[DFT (PBEsol)] NbZrO4 [P-4m2], +1.2% biaxial strain in the (001) plane: perpendicular strain ε_⊥ along the (001) normal = -0.586 %
[DFT (PBEsol)] ZrPbS [P4/nmm], -1.5% biaxial strain in the (001) plane: perpendicular strain ε_⊥ along the (001) normal = 0.690 %
[DFT (PBE)] tetragonal Mo5Si3, (001) plane strained biaxially by +0.5%: perpendicular strain ε_⊥ along the (001) normal = -0.354 %
[DFT (PBEsol)] CuVOTe [P4/nmm], -0.5% biaxial strain in the (001) plane: perpendicular strain ε_⊥ along the (001) normal = 0.344 %
[DFT (PBEsol)] Fe3Co2 [I4/mmm, No. 139], (001) plane strained biaxially by +0.75%: perpendicular strain ε_⊥ along the (001) normal = -0.820 %
[DFT (PBEsol)] In4Te2SeS [I-4m2], +4.5% biaxial strain in the (001) plane: perpendicular strain ε_⊥ along the (001) normal = -2.817 %
[DFT (r2SCAN)] NbV4Si3 [I4/mcm, No. 140], (001) plane strained biaxially by +1.2%: perpendicular strain ε_⊥ along the (001) normal = -0.737 %
[DFT (PBE)] SrCaTiO4 [I4mm, No. 107], (001) plane strained biaxially by -3%: perpendicular strain ε_⊥ along the (001) normal = 2.256 %
[DFT (PBEsol)] SrAg2Si2 [I4/mmm, No. 139], (001) plane strained biaxially by +3%: perpendicular strain ε_⊥ along the (001) normal = -2.521 %
[DFT (PBE)] Fe2Si5 [P4/mmm, No. 123], (001) plane strained biaxially by -1.5%: perpendicular strain ε_⊥ along the (001) normal = 0.636 %
[DFT (PBEsol)] Ti2NbN3 [I4/mmm, No. 139], (001) plane strained biaxially by +1.2%: perpendicular strain ε_⊥ along the (001) normal = -0.464 %
[DFT (PBE)] Sr2RuNbO6 [I4/m], -1% biaxial strain in the (001) plane: perpendicular strain ε_⊥ along the (001) normal = 0.732 %
[DFT (PBE)] Ba2TiSnO6 [P4/mmm, No. 123], (001) plane strained biaxially by -2%: perpendicular strain ε_⊥ along the (001) normal = 1.510 %
[DFT (PBE)] Ba2SrPbO [P4/mmm, No. 123], (001) plane strained biaxially by +2.4%: perpendicular strain ε_⊥ along the (001) normal = -2.007 %
[DFT (PBE)] rutile TiO2, (001) plane strained biaxially by -0.75%: perpendicular strain ε_⊥ along the (001) normal = 0.488 %
[DFT (PBE)] In5PAs4 [I-4m2, No. 119], (001) plane strained biaxially by +1.5%: perpendicular strain ε_⊥ along the (001) normal = -1.623 %